Calculated properties

| compound | symmetry | system | method | result |
|---|---|---|---|---|
| Na3BN2 | P21/c | neutral Na vacancy (11-fold site), 24-atom cell | PBE | mean outward displacement of first-shell atoms from the defect site 0.052 angstrom; maximum host-atom displacement 0.477 angstrom |
| Al4AsP3O16 | I-4, no. 82 | - | MACE-MPA-0+D3(BJ) (machine-learned potential) | V/N 15.6 Å³ per atom |
| orthorhombic molybdenum digermanide | - | (0 1 0) surface, slab thickness = 7.0 Å | PBE | workfunction 4.50 eV |
| VCo2NiSi2 | Pmn21, no. 31 | (1 0 0) surface, slab thickness = 5.4 Å | PBE | density of electronic states g(E) within roughly 0.2 eV on either side of the Fermi level 0.957 states/eV per atom |